Computed values

Calculations on CdNaF3 (Pm-3m, No. 221) with GW (G0W0 from r2SCAN) yield a computed E_g (direct) of 7.959 eV and an optical transition energy (median) of 15.69 eV.